Calculated properties

Calculations on MnHgF4 (P-43m, no. 215) (in the unit cell of InMnF4) with revPBE yield a largest spin moment on one atom of 4.454 μB.

Calculations on Al5Cu4Mn (Imma, no. 74) with PBE yield a largest spin moment on one atom of 2.320 μB.

Calculations on Cd2Eu2SiP (Pmmn, no. 59) with PBE+U yield a largest spin moment on one atom of 6.780 μB.

With PBE, we obtain for SnZrCo2H6 (Amm2, no. 38) (antiferromagnetic order between adjacent (100) planes) (remark: doubtful) a largest spin moment on one atom of 0.390 μB.

With PBEsol+U, we obtain for NaLiFe2F6 (Amm2) (+1% uniaxial strain along [100], other dimensions held) a largest spin moment on one atom of 3.756 μB.

With PBE, we obtain for Mn2BiScO6 (R3, no. 146) (+1.2% [0001] uniaxial strain) a largest spin moment on one atom of 3.494 μB.

Calculations on NiFeO2 (C2/m, no. 12) ((100) in-plane biaxial strain of +1%) with revPBE yield a largest spin moment on one atom of 3.530 μB, an energy relative to the unstrained cell of 1.487 meV/atom and a mean in-plane stress, positive in tension of 1.680 GPa.

Calculations on La2Mn2SiO7 (P21212) with r²SCAN yield a largest spin moment on one atom of 4.370 μB.

With LDA, we obtain for AlFeBi2O6 (Pmm2, no. 25) ((001) in-plane biaxial strain of +1%) (remark: not the ground state) a largest spin moment on one atom of 4.060 μB.

With PBEsol, we obtain for ZrCu2SiO6 (R3, no. 146) a largest spin moment on one atom of 0.612 μB.

With PW91, we obtain for a sheet of CdMnCl4 (+1.2% biaxial strain in its plane) a largest spin moment on one atom of 4.664 μB, an energy relative to the unstrained cell of 1.524 meV/atom and a mean in-plane stress, positive in tension of 0.479 N/m.

With HSE06, we obtain for Mn3MgTe4 (P-4m2, no. 115) a largest spin moment on one atom of 4.396 μB.

Calculations on CuFeLa4O8 (Cmmm, no. 65) (under biaxial strain of +1.6% in the (010) plane, other dimensions fixed) with PBEsol yield a largest spin moment on one atom of 2.687 μB, an energy relative to the unstrained cell of 7.543 meV/atom and a mean in-plane stress, positive in tension of 5.474 GPa.

With PBE+U, we obtain for Cs4V2O5 (C2/c) a largest spin moment on one atom of 1.800 μB.

Calculations on CuCdCl4 (I-4, no. 82) with PBEsol yield a largest spin moment on one atom of 0.496 μB.

With BLYP, we obtain for Zn3MnSeTe3 (Amm2, no. 38) (P = 2 GPa) a largest spin moment on one atom of 4.156 μB.

Calculations on ReMo3S5Se3 (P3m1, no. 156) ((0001) in-plane biaxial strain of +1.6%) with LDA yield a largest spin moment on one atom of 0.000 μB.

With PBE, we obtain for PbNi2V2 (Pmc21, no. 26) a largest spin moment on one atom of 1.190 μB.

With r2SCAN+rVV10, we obtain for MnFePtCo (Pmmm) a largest spin moment on one atom of 3.448 μB.

With PBE, we obtain for Sn6Fe3Sr (Cmcm, no. 63) a largest spin moment on one atom of 1.700 μB.

Calculations on LiV2ZnO6 (R3) with r²SCAN yield a largest spin moment on one atom of 0.850 μB.

Calculations on Mn2V4O13 (Fmmm) with PBE+U yield a largest spin moment on one atom of 3.730 μB.

Calculations on MoY2N2O2 (P-6m2, no. 187) (P = 2.5 GPa) with PBE (remark: doubtful) yield a largest spin moment on one atom of 0.522 μB.

Calculations on NiSnI6 (R3) with LDA yield a largest spin moment on one atom of 1.163 μB, a shear modulus (Hill average) of 12.23 GPa, a Young's modulus (Hill average) of 31.12 GPa, an elastic constant C11 of 46.06 GPa, an elastic constant C12 of 15.20 GPa and an elastic constant C13 of 12.97 GPa.

With HSE06, we obtain for V2In2O3S3 (C2, no. 5) (antiferromagnetic order between adjacent (010) planes) a largest spin moment on one atom of 1.413 μB.

With PBE, we obtain for Ni3V3Nb6C2 (Imm2, no. 44) a largest spin moment on one atom of 0.000 μB.

With PBE+U, we obtain for MnLiSi2O6 (C2/c, no. 15) a largest spin moment on one atom of 3.880 μB.

With PBE+rVV10L, we obtain for BiMn2Cl (P-6m2, no. 187) a largest spin moment on one atom of 4.034 μB.

With r²SCAN, we obtain for Fe3LaB4O12 (C2, no. 5) a largest spin moment on one atom of 4.200 μB.

Calculations on NiAs-type manganese selenide (P63/mmc, no. 194) with PBEsol yield a largest spin moment on one atom of 3.917 μB.

Calculations on sodium chromite (C2/m, no. 12) with RPBE yield a largest spin moment on one atom of 2.768 μB.

Calculations on RuLaSrBaO6 (R3, no. 146) (under biaxial strain of -4.5% in the (0001) plane, other dimensions fixed) with AM05 yield a largest spin moment on one atom of 1.838 μB.